DFT results

Compound & Symmetry & Case & Method & Remark & Quadrupole coupling eQVzz/h of ⁹¹Zr [MHz] & Field-gradient asymmetry η \\
\hline
monoclinic ZrO$_2$ & P2$_1$/c, #14 & Cl$_{\mathrm{O}}$–Nb$_{\mathrm{Zr}}$ pair, charge +1, spin 1/2, on the O site with 3 Zr at a mean 2.09 Å, about C1 symmetry, nucleus: Zr with 7 O at 2.04 to 2.26 Å, 3.35 Å from the atom with the most spin & HSE & not checked against measurements & -28.1 & 0.18 \\